Computed values

PBEsol predicts that Pb<sub>2</sub>HfSnO<sub>6</sub> in No. 25 has a lattice parameter along the a axis of 4.097 Å, a b of 8.147 Å, a c of 4.155 Å, a ρ of 9.671 g cm⁻³, a mean nearest-neighbor separation of 2.131 Å and a minimum first-shell distance around O of 1.987 Å.